Al5GaSb6 [C222, orthorhombic] | GGA-PBEsol | computed smallest valence-to-conduction band gap at the same k-point: 0.938 eV
Cs2SrOsO6 [Fm-3m] | r²SCAN | electron effective mass m*: 0.87 m₀
N6Ti2Zn3Zr [P31m, trigonal] | LC-ωPBE (remark: doubtful: it includes the strain energy of another functional's geometry) | ZnZrN2–ZnTiN2 mixing energy (P3m1 endmembers as reference): 12.25 meV per atom
CdMgO4Zn2 [Cmmm, orthorhombic], shear strain of +2.25% between the [010] and [001] directions | GGA-PBEsol | lowest optical phonon frequency at Γ (imaginary shown as negative): -66.00 cm-1